DFT results

DFT (PBEsol) run on AlN (aluminum nitride), (10-10) surface plane, thickness t = 5.4 Å (remark: doubtful: it includes the strain energy of another functional's geometry) finished: surface energy = 2.15 J/m²
r2SCAN+rVV10 run on ZrSn2SSe5 (space group P3m1), bismuth substituting for tin (site 2 of 2), 1 in every 8 substituted (remark: doubtful: it includes the strain energy of another functional's geometry) finished: substitution energy = 1.05 eV
DFT (r2SCAN) run on Al4GeO8 (space group C2/m) finished: calculated smallest direct gap = 4.825 eV
DFT (PBEsol) run on ordered Sc0.5In0.25Ga0.25N (space group Pmm2) finished: highest zone-centre vibration of the computed cell = 626.6 cm⁻¹